an O vacancy holding one H in amorphous Al-Sn-Zn oxide (Al:Sn:Zn = 1:2:4), charge +1, with H bonded to Zn at 1.76 Å, Sn at 1.88 Å, and 2.52 Å from the nearest O
functional: r2SCAN
remark: a learned potential made the glass; this method's wavenumbers just missed their lab check
harmonic ν_max of H: 1325 cm-1
QTAIM charge of H: -0.44 e